Calculated properties

According to mBEEF, Zn2AuY3 in P-3m1 (remark: doubtful: it includes the strain energy of another functional's geometry) has a heat of formation of -0.63 eV/atom. According to HSE06, Au_Al[0] (5-fold site) in Al6AuBa in P4/mmm (32-atom cell) has an electronic density of states near the Fermi level (within about 0.4 eV) of 0.227 states/eV per atom.